Crystal; System; Theory; Result
the product complex of the gas-phase ligand exchange Cu(acac)2 + SiCl4 → Cu(acac)Cl + SiCl3OC(CH3)(CHC(CH3)(O)); "doublet; acac: acetylacetonate"; ωB97X-D3(BJ); "entropy at 298 K and 1 bar relative to the separated reactants -169.2 J/(mol K); Cu-Cl distance (additional bond between the two reactants) 2.84 Å; Cu-Cl Mayer bond order (additional bond between the two reactants) 0.12; total Hirshfeld charge on the first reactant's atoms 0.49 e; net spin population on the first reactant's atoms 0.92"
reactant complex of the gas-phase oxidative addition Ru(acac)2(CO) + HI → RuH(acac)2I(CO); "singlet; acac: acetylacetonate"; ωB97X-D3(BJ); "entropy at 298 K and 1 bar relative to the separated reactants -130.8 J/(mol K); total Hirshfeld charge on the first reactant's atoms -0.23 e"
pre-reactive complex for the protonolysis reaction Hf(OH)2Cl2 + H2O → Hf(OH)3Cl + HCl in the gas phase; singlet; ωB97X-D3(BJ); "entropy at 298 K and 1 bar relative to the separated reactants -142.0 J/(mol K); total Hirshfeld charge on the first reactant's atoms -0.20 e"
reactant complex of the gas-phase abstraction Cu(acac)2 + O → Cu(CH3C(O)CHC(CH2)O)(acac) + OH; "quartet; acac: acetylacetonate"; ωB97X-D3(BJ); "entropy at 298 K and 1 bar relative to the separated reactants -95.9 J/(mol K); total Hirshfeld charge on the first reactant's atoms 0.02 e; net spin population on the first reactant's atoms 1.06"
product adduct of the vapor-phase abstraction step ReF6 + SiCl3 → ReF5 + SiCl3F; triplet; ωB97X-D3(BJ); "entropy at 298 K and 1 bar relative to the separated reactants -154.6 J/(mol K); Re-Cl distance (additional bond between the two reactants) 2.54 Å; Re-Cl Mayer bond order (additional bond between the two reactants) 0.38; total Hirshfeld charge on the first reactant's atoms -0.44 e; net spin population on the first reactant's atoms 1.97"
pre-reactive complex for gas-phase ligand exchange between AlH2(CH3) and BH3 to form AlH3 and BH2CH3; singlet; ωB97X-D3(BJ); "entropy at 298 K and 1 bar relative to the separated reactants -144.1 J/(mol K); Al-B distance (additional bond between the two reactants) 2.17 Å; Al-B Mayer bond order (additional bond between the two reactants) 0.38; H-B distance (additional bond between the two reactants) 1.28 Å; H-B Mayer bond order (additional bond between the two reactants) 0.54; total Hirshfeld charge on the first reactant's atoms 0.20 e"
reactant-side complex in the gas-phase protolytic ligand exchange Ti(CH3)Cl3 + (CH3)2NNH2 → Ti(CH3N(CH3)NH)Cl3 + CH4; singlet; ωB97X-D3(BJ); "entropy at 298 K and 1 bar relative to the separated reactants -187.8 J/(mol K); total Hirshfeld charge on the first reactant's atoms -0.22 e"
reactant complex of the gas-phase insertion MoHCp(CO)3 + SiH2 → Mo(SiH3)Cp(CO)3; singlet; ωB97X-D3(BJ); "entropy at 298 K and 1 bar relative to the separated reactants -145.2 J/(mol K); total Hirshfeld charge on the first reactant's atoms 0.31 e"
pre-reactive complex for gas-phase ligand exchange between Sc(C2H5)2Cl and Zn(C2H5)2 to form Sc(C2H5)3 and Zn(C2H5)Cl; singlet; ωB97X-D3(BJ); "entropy at 298 K and 1 bar relative to the separated reactants -207.1 J/(mol K); Sc-Zn distance (additional bond between the two reactants) 2.60 Å; Sc-Zn Mayer bond order (additional bond between the two reactants) 0.15; Sc-C distance (additional bond between the two reactants) 2.68 Å; Sc-C Mayer bond order (additional bond between the two reactants) 0.17; C-Zn distance (additional bond between the two reactants) 2.25 Å"
gas-phase SnCl2 + SiHCl3 silylation product complex before separation into Sn(SiCl3)Cl and HCl; singlet; ωB97X-D3(BJ); "entropy at 298 K and 1 bar relative to the separated reactants -139.1 J/(mol K); total Hirshfeld charge on the first reactant's atoms 0.04 e"
the reactant complex of the gas-phase oxidative addition Mo(CH2CHCHCH2)2 + SiH2Cl2 → MoH(CH2CHCHCH2)2(SiHCl2); triplet; ωB97X-D3(BJ); "entropy at 298 K and 1 bar relative to the separated reactants -160.3 J/(mol K); Mo-Cl distance (additional bond between the two reactants) 2.63 Å; Mo-Cl Mayer bond order (additional bond between the two reactants) 0.31; total Hirshfeld charge on the first reactant's atoms -0.14 e; net spin population on the first reactant's atoms 1.94"
the reactant complex of the gas-phase ligand exchange HfF4 + SiH(CH3)3 → HfHF3 + SiF(CH3)3; singlet; ωB97X-D3(BJ); "entropy at 298 K and 1 bar relative to the separated reactants -133.1 J/(mol K); total Hirshfeld charge on the first reactant's atoms -0.17 e"
post-reaction complex of the ligand exchange SnH2(CH3)2 + AlH3 → SnH3(CH3) + AlH2(CH3) in the gas phase; singlet; ωB97X-D3(BJ); "entropy at 298 K and 1 bar relative to the separated reactants -127.0 J/(mol K); Sn-Al distance (additional bond between the two reactants) 3.11 Å; Sn-Al Mayer bond order (additional bond between the two reactants) 0.20; total Hirshfeld charge on the first reactant's atoms 0.05 e"
post-reaction complex of the ligand exchange Ta(CH3)4Cl + Al(CH3)3 → Ta(CH3)5 + Al(CH3)2Cl in the gas phase; singlet; ωB97X-D3(BJ); "entropy at 298 K and 1 bar relative to the separated reactants -215.8 J/(mol K); total Hirshfeld charge on the first reactant's atoms 0.07 e"
product complex of the gas-phase protolysis IrF6 + CH3C(O)OH → Ir(CH3C(O)O)F5 + HF; quartet; ωB97X-D3(BJ); "entropy at 298 K and 1 bar relative to the separated reactants -123.6 J/(mol K); total Hirshfeld charge on the first reactant's atoms -0.48 e; net spin population on the first reactant's atoms 2.01"
pre-reactive complex for the protonolysis reaction RuF5 + CH3CH2OH → Ru(CH3CH2O)F4 + HF in the gas phase; quartet; ωB97X-D3(BJ); "entropy at 298 K and 1 bar relative to the separated reactants -169.0 J/(mol K); total Hirshfeld charge on the first reactant's atoms -0.29 e; net spin population on the first reactant's atoms 2.98"